Computed values

thallium hafnium chloride (space group Fm-3m, No. 225) / r²SCAN+rVV10 / crystal density 5.49 g/cm^3 / energy relative to competing phases -91 meV/atom / cohesive energy of the solid 3.98 eV atom⁻¹ [observed: density 5.25 g/cm³]